Task: estimate the r²SCAN result for Mn substituting for Al at the metastable form of the Σ5 (310)[001] symmetric tilt grain boundary in θ-CuAl2 (substituting for Al 2.6 Å from the boundary plane, one solute atom per 0.91 nm²) (remark: not checked against measurements).
Answer: segregation energy from a substitutional site in bulk CuAl2 (negative if bound) -0.37 eV